First-principles data

Within HSE06 hybrid DFT, Cs1 Na2 P1 in Pmmn, no. 59 is found to have a calculated lowest direct bandgap of 1.01 eV, a calculated electronic band gap Eg with SOC included of 0.93 eV, a theoretical density of 2.73 g/cm^3 and an energy above the convex hull of competing phases of 14 meV per atom.

βII-lithium iron silicate (temperature: 300) was studied in r2SCAN+U (remark: without scattering by spins), where its r2SCAN+U Boltzmann-transport lattice thermal conductivity κl along the highest-κ direction at room temperature equals 14.14 W/m·K, its average κL at room temperature without isotope scattering (r2SCAN+U, phonon BTE) equals 10.14 W/m·K, its r2SCAN+U phonon thermal conductivity in the a direction at room temperature from Boltzmann transport theory equals 14.14 W/m·K, its b-axis κL at room temperature from the phonon BTE with r2SCAN+U equals 7.12 W/m·K and its phonon thermal conductivity in the c direction at room temperature from the BTE with r2SCAN+U force constants equals 8.87 W/m·K.